Crystal  Space group  Case  Method  Remark  Result
(1 1 0)-oriented ordered Ba<sub>0.25</sub>Ca<sub>0.75</sub>Se surface  P4/mmm, No. 123  9.2-Å-thick slab  HSEsol  -  electron affinity 2.03 eV
K<sub>4</sub>OBr<sub>2</sub>  I4/mmm, No. 139  -  r2SCAN+rVV10  -  computed maximum gap around the Fermi energy 1.306 eV; computed occupied-unoccupied gap 1.306 eV
hafnium ruthenium germanide (Hf<sub>4</sub>Ru<sub>7</sub>Ge<sub>6</sub>)  Im-3m, No. 229  substitutional yttrium impurity at the hafnium site, 1 out of 8  r²SCAN  -  substitution energy E<sub>sub</sub> -0.01 eV
Ni-Ag-Al compound Ni<sub>3</sub>AgAl<sub>4</sub>  P4/mmm, No. 123  (1 1 0) face, 6.1-Å-thick slab  HSE  doubtful  mean density of states in a window of roughly ±0.2 eV centred on E<sub>F</sub> 0.332 states/eV per atom
La3Ru2Sn7  P2/m  Ga substituting for Sn (site 2 of 4), 1 in 14  r2SCAN+SOC  -  mean density of states in a window of roughly ±0.4 eV centred on E<sub>F</sub> 0.597 states/eV per atom
1T-PtSe<sub>2</sub>  -  -  rev-vdW-DF2  -  mean density of states in a window of roughly ±0.4 eV centred on E<sub>F</sub> 0.293 states/eV per atom
Ti<sub>2</sub>PBi  P6<sub>3</sub>/mmc, No. 194  substitutional sulfur impurity at the phosphorus site, 1 out of 8  GGA-PBEsol  -  mean density of states in a window of roughly ±0.4 eV centred on E<sub>F</sub> 0.501 states/eV per atom
Sr-Au-Zn compound SrAu<sub>10</sub>Zn<sub>2</sub>  P-1, No. 2  neutral native zinc interstitial, 26 atoms per supercell, pure elements as reference  BEEF-vdW  doubtful: it includes the strain energy of another functional's geometry  formation energy E<sub>f</sub> 1.64 eV
Mg-La-Cu compound MgLa<sub>4</sub>Cu  P4/mmm, No. 123  -  SOGGA  -  mean density of states in a window of roughly ±0.4 eV centred on E<sub>F</sub> 1.310 states/eV per atom
(0 1 0)-oriented ordered Cd<sub>0.8</sub>Hg<sub>0.2</sub>S<sub>0.8</sub>Te<sub>0.2</sub> surface  Cm, No. 8  6.3-Å-thick slab  HSE  -  computed min. direct gap 2.348 eV
Ag<sub>2</sub>HgGeS<sub>3</sub>Te  Cm, No. 8  -  PET-OMAD-S (machine-learned potential)  -  softest optical mode frequency at q = 0 (negative if unstable) 28.27 cm⁻¹
ZnAlNO  Pca21  -  MACE-MPA-0 (machine-learned potential)  -  bulk modulus 155 GPa